1. bare Si(001) slab with the (2×1) reconstruction, band of the bend of SiH bonded to two Cl and Si (the higher in wavenumber of 2 such; one mode per cell) at the reacting site after the step SiH2Cl2(g) → SiHCl2* + H* (at the two atoms of one dimer (bare Si and bare Si)), cell area 2.4 nm²: rev-vdW-DF2 (remark: the product may have lower forms) harmonic wavenumber 745 cm-1
2. amorphous SiO<sub>2</sub> with 4.1 OH/nm², band of the twist of CH2 bonded to C and N (2 modes per cell) at the reacting site after the step O-H* + O-Hf(NEtMe)3* → (O)2Hf(NEtMe)2* + HNEtMe (earlier: Hf(NEtMe)4 binds at O-H and loses NEtMe as HNEtMe), cell area 1.5 nm²: rev-vdW-DF2 (remark: such values missed their lab check in r2SCAN+rVV10; one small patch, and a learned potential made the glass; the product may have lower forms) harmonic wavenumber (intensity-weighted mean) 1292 cm-1
3. hydroxylated (-111) face of monoclinic-phase HfO<sub>2</sub> with singly coordinated OH at 2.3 nm⁻² and bridging OH at 2.3 nm⁻², band of the antisymmetric C-O stretch of O bonded to C and Hf (one mode per cell) at the reacting site after the step OH* + CF3COOH → O2CCF3* + H2O, cell area 1.3 nm²: r2SCAN+rVV10 (remark: such values missed their lab check in r2SCAN+rVV10; the product may have lower forms) harmonic wavenumber 1657 cm-1, harmonic wavenumber with D in place of H 1657 cm-1
4. β-Si<sub>3</sub>N<sub>4</sub>(0001) (NH<sub>2</sub>: 6.0 nm⁻², NH: 6.0 nm⁻²), band of the scissor of CH2 bonded to two C (one mode per cell) at the reacting site after the step N-H* + Si(nPr)Cl3 → N-Si(nPr)Cl2* + HCl, cell area 1.5 nm²: DFT-PBEsol (remark: such values missed their lab check in r2SCAN+rVV10; the product may have lower forms) harmonic wavenumber 1412 cm-1